rhombohedral Na$_{3}$MnSc$_{3}$Se$_{8}$ (R$\bar{3}$m, no. 166)
functional: r2SCAN
nearest neighbours (Mn–Se): 2.56 Å
nearest neighbours (Sc–Se): 2.70 Å
nearest neighbours (Na–Se): 2.96 Å

triclinic C$_{8}$H$_{6}$N$_{4}$OS (P$\bar{1}$, no. 2)
functional: r²SCAN+rVV10
nearest neighbours (C–H): 1.08 Å
nearest neighbours (C–N): 1.32 Å
nearest neighbours (O–S): 1.49 Å

monoclinic NiCrTe$_{2}$ (P2$_{1}$/c, no. 14)
functional: r²SCAN+rVV10
nearest neighbours (Ni–Te): 2.49 Å
nearest neighbours (Ni–Cr): 2.65 Å

hexagonal Nb$_{4}$C$_{2}$PS (P$\bar{6}$m2, no. 187)
functional: r2SCAN
nearest neighbours (Nb–C): 2.20 Å
nearest neighbours (Nb–P): 2.58 Å
nearest neighbours (Nb–S): 2.63 Å

cubic TaFeAs (F$\bar{4}$3m, no. 216)
functional: r2SCAN
nearest neighbours (Fe–As): 2.45 Å
nearest neighbours (Ta–Fe): 2.45 Å

monoclinic Ce$_{2}$BeSiC (P2$_{1}$/m, no. 11)
functional: r2SCAN
nearest neighbours (Be–C): 1.72 Å
nearest neighbours (Be–Si): 2.30 Å
nearest neighbours (Ce–C): 2.42 Å

orthorhombic Zr$_{4}$Co$_{3}$Ru (Pmmm, no. 47)
functional: r2SCAN
nearest neighbours (Zr–Co): 2.77 Å
nearest neighbours (Zr–Ru): 2.79 Å

YMg4Ga2 (P42/mnm)
functional: r2SCAN
nearest neighbours (Mg–Ga): 2.73 Å
nearest neighbours (Y–Ga): 3.18 Å

orthorhombic Cu$_{2}$AuZn$_{3}$ (Cmmm, no. 65)
functional: r2SCAN
nearest neighbours (Cu–Zn): 2.54 Å
nearest neighbours (Au–Zn): 2.64 Å

CaLaIrCu (Amm2)
functional: r2SCAN
nearest neighbours (Ir–Cu): 2.56 Å
nearest neighbours (Ca–Cu): 2.86 Å
nearest neighbours (La–Ir): 2.86 Å

Zr5Mn4Rh (P4/mmm)
functional: r2SCAN
nearest neighbours (Zr–Rh): 2.83 Å
nearest neighbours (Zr–Mn): 2.87 Å

CsYZnBr6 (P312)
functional: r²SCAN+rVV10
nearest neighbours (Zn–Br): 2.63 Å
nearest neighbours (Y–Br): 2.79 Å
nearest neighbours (Cs–Br): 3.56 Å

orthorhombic Fe$_{3}$Zn$_{13}$ (Amm2, no. 38)
functional: r2SCAN
nearest neighbours (Fe–Fe): 2.48 Å
nearest neighbours (Fe–Zn): 2.57 Å
nearest neighbours (Zn–Zn): 2.60 Å

Na2NpF6 (C2)
functional: r2SCAN
nearest neighbours (Np–F): 2.19 Å
nearest neighbours (Na–F): 2.26 Å

Ni5Cu3 (Cmmm)
functional: r2SCAN
nearest neighbours (Ni–Ni): 2.45 Å
nearest neighbours (Cu–Cu): 2.47 Å
nearest neighbours (Ni–Cu): 2.47 Å

tetragonal Ag$_{2}$InTeSe$_{4}$ (I$\bar{4}$m2, no. 119)
functional: r2SCAN
nearest neighbours (In–Se): 2.80 Å
nearest neighbours (Te–Se): 2.83 Å
nearest neighbours (Ag–Se): 2.85 Å

tetragonal Ti$_{3}$Mn$_{2}$Fe (P4/mmm, no. 123)
functional: r2SCAN
nearest neighbours (Ti–Fe): 2.58 Å
nearest neighbours (Ti–Mn): 2.60 Å

monoclinic Zr$_{3}$TiSn (P2$_{1}$/c, no. 14)
functional: r2SCAN
nearest neighbours (Zr–Ti): 2.86 Å
nearest neighbours (Zr–Sn): 3.06 Å

Na2SeO3 (P21/c)
functional: r2SCAN
nearest neighbours (Se–O): 1.70 Å
nearest neighbours (Na–O): 2.34 Å

tetragonal Hf$_{2}$Ni (I4/mcm, no. 140)
functional: r2SCAN
nearest neighbours (Ni–Ni): 2.61 Å
nearest neighbours (Hf–Ni): 2.72 Å

tetragonal Sr$_{2}$ScPt$_{3}$Ge$_{4}$ (P$\bar{4}$m2, no. 115)
functional: r2SCAN
nearest neighbours (Pt–Ge): 2.52 Å
nearest neighbours (Sc–Ge): 2.70 Å
nearest neighbours (Sr–Ge): 3.31 Å

monoclinic Eu$_{2}$Cu(SO$_{4}$)$_{2}$(OH)$_{4}$ (P2$_{1}$/c, no. 14)
functional: r2SCAN
nearest neighbours (H–O): 0.97 Å
nearest neighbours (S–O): 1.45 Å
nearest neighbours (Cu–O): 1.90 Å
nearest neighbours (Eu–O): 2.39 Å

monoclinic Tl$_{3}$ScPu$_{2}$S$_{6}$ (C2/m, no. 12)
functional: r²SCAN+rVV10
nearest neighbours (Sc–S): 2.62 Å
nearest neighbours (Pu–S): 2.78 Å
nearest neighbours (Tl–S): 3.17 Å

Hf3NbV8 (R3m)
functional: r2SCAN
nearest neighbours (V–V): 2.55 Å
nearest neighbours (Hf–V): 2.96 Å
nearest neighbours (Nb–V): 2.98 Å

monoclinic Cs$_{3}$TlCe$_{2}$S$_{6}$ (C2/m, no. 12)
functional: r²SCAN+rVV10
nearest neighbours (Ce–S): 2.57 Å
nearest neighbours (Tl–S): 3.10 Å
nearest neighbours (Cs–S): 3.35 Å

Hf2ZrFe2Pd2As4 (Pm)
functional: r2SCAN
nearest neighbours (Fe–As): 2.45 Å
nearest neighbours (Fe–Fe): 2.47 Å
nearest neighbours (Pd–As): 2.48 Å
nearest neighbours (Hf–As): 2.59 Å
nearest neighbours (Zr–As): 2.73 Å

rhombohedral Mg$_{4}$Pd$_{2}$Cu (R$\bar{3}$m, no. 166)
functional: r2SCAN
nearest neighbours (Mg–Pd): 2.64 Å
nearest neighbours (Mg–Cu): 2.73 Å

monoclinic CrFe$_{3}$Rh$_{6}$ (P2$_{1}$/m, no. 11)
functional: r2SCAN
nearest neighbours (Cr–Rh): 2.57 Å
nearest neighbours (Fe–Rh): 2.57 Å
nearest neighbours (Rh–Rh): 2.64 Å

tetragonal SrCa$_{2}$Mg (P4mm, no. 99)
functional: r2SCAN
nearest neighbours (Ca–Mg): 3.43 Å
nearest neighbours (Sr–Mg): 3.64 Å
nearest neighbours (Ca–Ca): 3.91 Å

monoclinic Y$_{4}$Cu$_{2}$In$_{5}$ (P2/m, no. 10)
functional: r2SCAN
nearest neighbours (Cu–Cu): 2.55 Å
nearest neighbours (Cu–In): 2.84 Å
nearest neighbours (Y–Cu): 2.91 Å
nearest neighbours (In–In): 3.01 Å

tetragonal La$_{2}$Pt$_{4}$Zn$_{3}$In (P$\bar{4}$m2, no. 115)
functional: r2SCAN
nearest neighbours (Pt–Zn): 2.50 Å
nearest neighbours (Pt–In): 2.69 Å
nearest neighbours (La–Zn): 3.25 Å

monoclinic KBiGeS$_{3}$ (P2$_{1}$/m, no. 11)
functional: r²SCAN+rVV10
nearest neighbours (Ge–S): 2.30 Å
nearest neighbours (Bi–S): 2.76 Å
nearest neighbours (K–S): 3.21 Å